{"compound": "MnPd10", "space_group": "C2/m", "method": "MS-B86bl", "total magnetic moment per atom [μB/atom]": 0.61}
{"compound": "RuAg2Cu3", "space_group": "P3m1", "system": "-1.2% biaxial strain in the (0001) plane", "method": "PBEsol", "remark": "doubtful", "max. atomic spin moment ms [μ_B]": 0.339, "E_strain [meV atom⁻¹]": 4.689}